Crystal, Theory, Specific interfacial energy [J/m2]
AlGaN₂(0001) contacted by LaOs₂, r2SCAN, 0.48